[RPBE] Mo₄TeSeS₆, two-dimensional crystal (remark: doubtful: it includes the strain energy of another functional's geometry): E_f = -0.71 eV/atom
[r²SCAN] NbHfGe₂O₈ (P422) (remark: doubtful: it includes the strain energy of another functional's geometry): E_f = -2.49 eV/atom
[PBE+D3(BJ)] WSSe (R3m), two-dimensional crystal, number of layers: 1: E_f = -0.63 eV/atom
[SevenNet-l3i5 (machine-learned potential)] MoTaSe₄ (Cm), two-dimensional crystal, number of layers: 1 (remark: doubtful: it includes the strain energy of another functional's geometry): E_f = -0.75 eV/atom
[PBEsol] Al₂Co (P3̄m1): E_f = -0.20 eV/atom
[PBE] In₃Sb₃SeTe₅S₃ (Cm) (remark: doubtful: it includes the strain energy of another functional's geometry): E_f = -0.24 eV/atom
[PBEsol] Al₆InCd₂Sr₃Sb₃ (P31m): E_f = -0.16 eV/atom
[PBEsol] GeSiO₄ (P2₁): E_f = -2.19 eV/atom
[LDA+SOC] SnSb₂Se₂Te₂ (R3m) (remark: doubtful: it includes the strain energy of another functional's geometry): E_f = -0.22 eV/atom
[PBEsol+D3(BJ)] Mg₂PbIBr₅ (Pm): E_f = -1.72 eV/atom
[PBE] HfSiC₂ (R3m): E_f = -0.06 eV/atom
[PBE+D3] AlGaInAs₃ (Imm2) (remark: doubtful: it includes the strain energy of another functional's geometry): E_f = -0.34 eV/atom